{"formula": "3C-silicon carbide", "sg": "F-43m", "case": "Fe substituting for C (FeC), charge state +3, 3 unpaired electrons, off-site Fe resembling a vacancy-interstitial pair", "xc": "r2SCAN + T-matrix", "remark": "not checked against measurements; the defect's scattering is probably a little low; a charged defect's resonance can depend on the cell's size; leaves out scattering by the defect's spin or reorientation", "lowest-lying phonon scattering resonance frequency, phase-shift derived, sharp or broad [THz]": 4.3}